{"formula": "polar orthorhombic (Pca21) Hf0.5Zr0.5O2 with N on 3.12% of the anion sites and compensating vacancies on 1.56% of the O sites", "case": "(001) film at 0% biaxial strain, one quasi-random Hf16Zr16O61N2 cell, lowest unconstrained path found for polarization reversal in 32 formula units", "xc": "r²SCAN+rVV10", "remark": "not checked against measurements; the path passes a structure below both polar states", "ferroelectric switching barrier [meV per formula unit]": 42.0}
{"formula": "polar orthorhombic (Pca21) ZrO2 with Er on 6.25% of the cation sites and compensating vacancies on 1.56% of the O sites", "case": "(111) film at +2% biaxial strain, one quasi-random Zr30Er2O63 cell, uniform polarization reversal with oxygen crossing the cation planes, through Pbcm", "xc": "r²SCAN+rVV10", "remark": "not checked against measurements", "ferroelectric switching barrier [meV per formula unit]": 149.2, "end-point energy difference of the switching path (final minus initial) at fixed dopant arrangement [meV per formula unit]": -2.6, "½ΔP on switching, c-axis component [μC/cm²]": 70.5, "projection of the spontaneous electric polarisation onto the film normal [μC/cm²]": 40.0}